Computed values

Q: What does HSE06 on r2SCAN geometries give for an O atom (bonded to 1 In and 2 Ga; 3.92 Å from the defect) at interstitial H (charge -1; as a hydroxyl; nearest metals Ga at 2.3 Å, Ga at 2.5 Å, In at 2.6 Å, Ga at 2.6 Å and In at 2.9 Å) in amorphous ternary oxide containing indium and gallium in a mole ratio of 1 to 1 (remark: such values missed their lab check; a learned potential made the glass; metals trap two of the electrons, and in HSE06 such forms are almost never as stable as charge +1; includes a lasting rearrangement of the glass)?
A: The electric quadrupole coupling constant C_Q of the O-17 nucleus is 3.10 MHz.

Q: What does PBEsol give for P substituted for Cu at the metastable coincidence heterointerface between Al-terminated (001)-oriented θ-CuAl2 and N-terminated (0001)-oriented WC-prototype TaN (1 solute per 1.08 nm², 3:15 surface unit cell match, twist angle 15°, TaN strain 0.1% and -3.7%) (remark: the same calculation in r2SCAN missed its lab check; an idealized interface, with no sites tried inside the TaN; the clean interface may be only metastable; a lower structure may exist; the fracture surfaces are metastable; a lower, rearranged form isn't counted; may depend strongly on the coverage; the conductor would break within itself first)?
A: The ΔW_sep per solute atom (Rice-Wang), solute on the CuAl2 fracture surface, negative for embrittlement is -0.48 eV.

Task: estimate the r2SCAN+rVV10 result for ZrO2:Sc,Cl (P21/c monoclinic) with 6.25% cation-site Sc and 3.12% anion-site Cl (fully relaxed, single Zr30Sc2O62Cl2 SQS).
Answer: calculated density 5.738 g/cm3 and effective frequency of the polar phonons 338 cm^-1

Q: What does rev-vdW-DF2 give for the reaction Ir(C2H4)2(acac)* → Ir(CH3C(O)CHC(CH2)O)(C2H4)2* + H* on Ir(100) (acac: acetylacetonate) (remark: it probably has a faster way to split)?
A: The C–H distance in the transition state, breaking bond is 1.37 Å, the magnitude of the TS imaginary frequency with the slab atoms held fixed is 536 cm^-1, the net Bader charge of the adsorbate at the transition state is -0.20 e and the ΔE_ZPE‡ for the forward reaction is -0.15 eV.

Task: estimate the PBEsol ΔSCF on HSE06 geometries result for a Si atom (bonded to 1 O at 1.64 Å and 3 Si at 2.33 to 2.42 Å; bonded to the added O; 0.7 Å into the Si from the interface) at a Si dangling bond (backed by three Si) with added OH (charge 0; 0.5 Å into the amorphous HfO2 from the interface) in a stack of Si(001)–HfO2 interface (remark: atoms' shifts narrowly missed their lab check; one small model of the interface; the frozen core made Si's shifts 12% too large in test molecules).
Answer: Si 2p core-level shift relative to the same atom in the defect-free structure 0.54 eV, Si 2p initial-state shift referenced to the same atom without the defect 0.41 eV and final-state contribution to the Si 2p core-level shift relative to the same atom without the defect 0.13 eV

Task: estimate the HSE06 result for La on Si's site in a stack of amorphous SiO2 between TaN(001) electrodes with 4.0 more O per nm² (9.6 Å from the electrode's outer plane at interface 1, in the amorphous SiO2, at a site bonded to 4 O, 8.0×10¹³ per cm²) (remark: one site in one model; the defect moves or rebonds away from this site).
Answer: defect charge q for the Fermi level at that of the electrode -1 e, Bader electrons gained by the electrode from the defect -0.43, shortest bond length of the La atom, to O 2.150 Å and net atomic charge of La from Bader analysis 2.27 e

Q: What does PBEsol ΔSCF on r2SCAN+rVV10 geometries give for a surface Zr atom (bonded to 6 O, and to F of the adsorbate; 0.8 Å below the adsorbate-free surface's top heavy atom; one of 2 alike) beside intact adsorbed ClF3 on bare (-111) surface of monoclinic ZrO2 (at a coverage of 0.75/nm²) (remark: its lab check passed, but had no case like this; at best metastable, as a reacted form is lower; less sure for a transition metal in a compound)?
A: The Zr 3d5/2 BE shift from the substrate signal is -0.04 eV.

Q: What does rev-vdW-DF2 give for the band of the symmetric Si-C stretch of CH3 bonded to Si (one mode per cell) at the reacting site after the step SiMe3(NMe2) → SiMe3* + NMe2* on clean p(2×2)-reconstructed Ge(100) surface with asymmetric dimers (lateral cell size 1.3 nm²) (remark: not checked against measurements; the product may have lower forms)?
A: The IR intensity per cell with the field normal to the surface is 4.6 km/mol.

Task: estimate the LDA on PBEsol geometries result for amorphous solid Co50Ta50 (rapid quench from the liquid, moments initialised ferromagnetically) (remark: a learned potential made the glass).
Answer: average absolute atomic magnetic moment 0.00 μ_B and peak magnitude of the atomic magnetic moments 0.12 μ_B

Q: What does r²SCAN give for Ge replacing Zn in sphalerite (SZn) (defect charge of +2)?
A: The q_Bader(S) averaged over 4 atoms 2.3 Å from the defect center is -0.85 e and the q_Bader(Zn) averaged over 12 atoms 3.9 Å from the defect center is 0.95 e.

Task: estimate the PBEsol ΔSCF on r2SCAN+rVV10 geometries result for an N atom (bonded to 2 C and Mo, and to Si of the surface) of intact adsorbed Mo(NtBu)2(NMe2)2 on amorphous SiO2 with 4.1 F atoms/nm² (at a coverage of 0.69/nm²) (remark: its lab check passed, but had no case like this; one small patch, and a learned potential made the glass; the surface is metastable, as it has a lower form).
Answer: binding energy Eb of the nitrogen 1s level with respect to the vacuum level of the surface without adsorbates (calibrated to one measured line) 405.02 eV

Task: estimate the r2SCAN+rVV10 result for a free film of brookite (Pbca) TiO2 (Δμ_H2O = -1.0 eV relative to a free H2O molecule at 0 K, bulk and surface energies only) (remark: this method missed its lab check; probably wrong, as the bulk phases come out in the wrong order).
Answer: thickness above which it is more stable than the rutile (P42/mnm) phase (at that phase's density) 3.1 nm

Q: What does DD-r2SCAN give for F on C's site next to Ge on Si's site in 4H-SiC [P63mc] (in its lowest form at each charge) (remark: not checked against measurements)?
A: The lowest eigenvalue of the elastic dipole tensor in charge state +3, with the Fermi level at the VBM (positive for lattice expansion) is 0.5 eV, the intermediate principal value of the force dipole tensor (elastic dipole, positive for dilation of the crystal) in the +3 charge state, EF at the valence band top is 14.5 eV and the highest principal component of the elastic dipole tensor, P_max (charge state +3, Fermi level at the valence band maximum, positive for expansion of the host) is 16.8 eV.

Q: What does r2SCAN on r2SCAN+rVV10 geometries give for a surface Si atom (bonded to 4 Ni and Si, and to Zr of the adsorbate; 0.2 Å above the adsorbate-free surface's top heavy atom) beside intact adsorbed ZrCp(NMe2)3 on clean NiSi(010) slab (Miller indices referred to the Pnma cell with b shortest) (at a coverage of 0.44/nm²) (remark: the thin slab distorts; the surface is metastable, as it has a lower form; partly dissociated, with a bond stretched by over 18%)?
A: The Q_Bader of Si (ground state) is -0.02 e and the Bader charge on Si in the core-hole state, including the charge of the hole is -0.66 e.

Task: estimate the HISS + transition-state theory with a kT/h prefactor result for a near-interface N dangling bond with three Ga back bonds for SiO2 on polar-oriented GaN (0.9 Å into the GaN from interface 2, the N face, (000-1), of GaN against SiO2, total charge 0, reaction: N-H → bare N + H on a nearby anion) (remark: one path at one site in one model; not checked against measurements).
Answer: base-10 logarithm of the zero-point-corrected forward rate in s⁻¹ at 125 °C -1.2 and base-10 logarithm of the zero-point-corrected forward rate in s⁻¹ at 400 °C 4.8

Q: What does HSE06 ΔSCF on r2SCAN geometries give for a Ga atom (with a share of the trapped electrons; neighbours O at 1.87, 1.97 and 1.99 Å; nearest metal Ga at 2.67 Å; 1.71 Å from the defect) at an O vacancy (charge 0; the missing O was bonded to 3 Ga; nearest metals Ga at 1.6 Å, Ga at 1.7 Å, Ga at 2.3 Å, Ga at 2.9 Å and Ga at 3.1 Å) in amorphous ternary oxide containing indium and gallium in a mole ratio of 1 to 2 (remark: not checked against measurements; a learned potential made the glass)?
A: The gallium 2p core-level binding energy minus its mean value in the film without defects is -0.29 eV.

Q: What does harmonic transition-state theory on r2SCAN+rVV10//rev-vdW-DF2 give for the reaction ZrCp2* + H* → Zr(Cp)* + CpH* on Al-terminated D023-ZrAl3(110) (remark: the same calculation in rev-vdW-DF2 missed its lab check on barriers; the path may rise further; only an estimate, as no saddle converged)?
A: The base-10 logarithm of the per-site forward rate constant in s⁻¹ at 200 °C and unit coverages is -1.5, the base-10 logarithm of the per-site forward rate constant in s⁻¹ at 300 °C and unit coverages is 1.0, the base-10 logarithm of the per-site forward rate constant in s⁻¹ at 400 °C and unit coverages is 2.7 and the log₁₀(k_−1/s⁻¹), reverse step, per site with θ = 1 for each reacting adsorbate, T = 300 °C is 1.0.

Q: What does optB88-vdW//rev-vdW-DF2 give for the reaction W(CO)3* → W(CO)2* + CO* on W(110) (remark: this method puts whole depositions too far uphill)?
A: The ΔEr (each adsorbed species calculated separately) is -0.08 eV.

Q: What does PBEsol on HSE06 geometries give for Mn replacing Ga next to Al replacing Ga in wurtzite GaN [P63mc, no. 186] (charge -1, spin 5/2, about C1 symmetry, nucleus: Ga with 4 N at 1.90 to 1.96 Å, 3.2 Å from the atom with the most spin) (remark: the isotropic part lacks core polarization)?
A: The ⁶⁹Ga isotropic hyperfine coupling is 11.6 MHz and the Ga-69 dipolar hyperfine constant A_dip (A∥ = A_iso + 2A_dip) is 0.57 MHz.

Q: What does HSE06 on r2SCAN+rVV10 geometries give for Sr- and Ta-codoped o-ZrO2 (Pca2₁), Sr at 6.25% and Ta at 12.5% of the cation sublattice (0 GPa, one Zr26Ta4Sr2O64 quasirandom supercell, lowest of the unconstrained ferroelectric switching paths found, 32 formula units) (remark: not checked against measurements; its saddle is one of uniform reversal)?
A: The ΔEsw (switching barrier) is 21.4 meV per formula unit.

Q: What does r2SCAN ΔSCF on r2SCAN+rVV10 geometries give for a Si atom (in ClH2Si; bonded to 2 H and Cl, and to 5 Cu of the surface) of the adsorbed product of the step SiH2Cl2 → SiH2Cl* + Cl* on bare Cu(110) slab (at a coverage of 0.93/nm²) (remark: not checked against measurements; the product may have lower forms)?
A: The vacuum-referenced Si 2p3/2 binding-energy shift (work function of the adsorbate-free surface added) vs. gas-phase SiH2Cl2 (Si bonded to 2 H and 2 Cl) is -3.69 eV, the ΔEB(Si 2p3/2), initial-state part (vs. Si bound to 2 H and 2 Cl in gas-phase SiH2Cl2, adsorbate-free surface WF added) is -0.21 eV and the final-state (screening) part of the Si 2p3/2 shift (relative to Si bonded to 2 H and 2 Cl in gaseous SiH2Cl2, after adding the adsorbate-free surface's work function) is -3.48 eV.

Task: estimate the transition-state theory on RPBE with PBEsol's prefactor result for Ir/Pd(111) (single adatom) (remark: the same calculation in r2SCAN+rVV10 missed its lab check on barriers; the slab's magnetism may be an artefact; only a scale, as the barrier is under 3 kT).
Answer: k_hop per path along the easiest direction (T = 250 °C) 2e+11 s⁻¹ and k_hop per path along the easiest direction (T = 400 °C) 3.4e+11 s⁻¹

Task: estimate the r²SCAN result for defect complex V_O + 2 F near the heterointerface of a monoclinic HfO2(001) film on amorphous SiO2 (in the amorphous SiO2, 2.0 Å away from interface 1) (remark: one site in one model; not checked against measurements).
Answer: passivation reaction energy (negative if exothermic) exchanging atoms with F2 molecules (Fermi level at mid-gap of monoclinic HfO2) -8.39 eV and passivation reaction energy (negative if exothermic) from 2 HF, releasing H2 (Fermi level at mid-gap of monoclinic HfO2) -2.76 eV

Q: What does DD-r2SCAN give for interstitial Cr next to a substitutional Ga dopant in diamond cubic Si (spin state with total moment 4 μB for defect charge +1 and 5 μB for defect charge 0) (remark: the carrier changes its orbital on the way; such barriers missed their lab check, and real ones can be far lower)?
A: The ΔEb for h⁺ capture (Marcus), initial charge state 0 is 0.13 eV.

Task: estimate the rev-vdW-DF2//r2SCAN+rVV10 result for the reaction Co* + 2 HCl(g) + 2 PMe3(g) → Co vacancy holding 2 H + CoCl2(PMe3)2(g) at a top Co atom (originally bonded to 5 O) on adsorbate-free CoO(100) (lateral cell area of 1.42 nm²) (remark: not checked against measurements; a structure isn't fully relaxed; another spin state is close in energy; its electronic state is in doubt).
Answer: energy change of the overall reaction per etched atom -3.40 eV

Q: What does binary-encounter-Bethe (BEB) theory on G0W0 levels//ωB97X-D3(BJ) give for gaseous CFBrI2 (name: bromofluorodiiodomethane) (remark: not checked against measurements)?
A: The total cross section for ionization by electron impact at 70 eV is 17.3 Å², the total cross section for ionization by electron impact at 100 eV is 16.2 Å², the total cross section for ionization by electron impact at 200 eV is 12.3 Å², the total cross section for ionization by electron impact at 500 eV is 7.02 Å² and the total cross section for ionization by electron impact at 1000 eV is 4.20 Å².

Q: What does r2SCAN on a learned potential's geometries give for an extra C atom in amorphous Mo2C (mean over cells) (remark: exchange with the host's own atoms wasn't searched, and may be easier; a learned potential made the glass)?
A: The mean hop length along the easiest endless path is 1.4 Å.

Q: What does r²SCAN give for lanthanum-doped ZrO2 in the polar Pca2_1 phase, La on 6.25% of cation sites with compensating V_O on 1.56% of O sites (epitaxially strained to the (111) plane of the polar phase at +2% biaxial strain, in its own lowest-energy orientation, single Zr30La2O63 SQS) (remark: not checked against measurements)?
A: The energy relative to the polar orthorhombic Pca2_1 film is 0.0 meV per formula unit.

Task: estimate the r2SCAN ΔSCF on r2SCAN+rVV10 geometries result for an Al atom (bonded to O and 2 C, and to O of the surface) of intact adsorbed AlMe2(OiPr) on bare monoclinic HfO2(001) (coverage 0.95 per nm²) (remark: not checked against measurements; the surface is metastable, as it has a lower form; at best metastable, as a reacted form is lower; a bond of the surface opens).
Answer: Al 2p3/2 binding energy shift vs. gaseous dimethylaluminum isopropoxide (reference Al bonded to O and 2 C) -0.99 eV, initial-state part of the Al 2p3/2 shift (relative to Al bonded to O and 2 C in gaseous AlMe2(OiPr)) 0.29 eV and Al 2p3/2 CLS, final-state (screening) term, relative to Al bonded to O and 2 C in gaseous AlMe2(OiPr) -1.28 eV

Q: What does optB86b-vdW on r2SCAN geometries give for Sn diffusing by the vacancy mechanism in RuSi [Pm-3m, no. 221] (replacing silicon, with a silicon-site vacancy as its partner) (remark: not checked against measurements; activation energies built on it missed their lab check)?
A: The migration barrier in all three dimensions is 2.39 eV and the E_saddle,max (solute hops) − E_min (solute–vacancy pair) is 2.39 eV.

Q: What does r2SCAN with HSE06 band edges give for Cu replacing Al in ordered In0.5Al0.5P [P-4m2, no. 115] (under the most favourable growth conditions for the dopant, Δμ_Cu = -0.08 eV and Δμ_Al = -1.28 eV relative to the elemental phases) (remark: not checked against measurements)?
A: The defect formation energy ΔHD,q (q = +1, EF = EV) is 1.76 eV, the defect formation energy ΔHD,q (q = -1, EF = EV) is 2.35 eV, the defect formation energy ΔHD,q (q = -2, EF = EV) is 3.49 eV and the formation energy for EF in the middle of the band gap is 1.22 eV.

Q: What does harmonic transition-state theory on r2SCAN+rVV10//rev-vdW-DF2 give for splitting of CH3C(C)O* into CH3CC* and O* on Si-terminated RhSi(011) in the MnP structure type, indexed with b < a < c, precovered by 15.2 Si per square nanometre (simulation cell of 1.58 nm² in the surface plane) (remark: the same calculation in rev-vdW-DF2 missed its lab check on clean surfaces' barriers; the surface itself rearranges; the barrier may be too high, as the path starts above the reactants' lowest state)?
A: The log10 of the forward rate constant in s⁻¹ at 200 °C is 1.0, the log10 of the forward rate constant in s⁻¹ at 300 °C is 3.0 and the log10 of the forward rate constant in s⁻¹ at 400 °C is 4.4.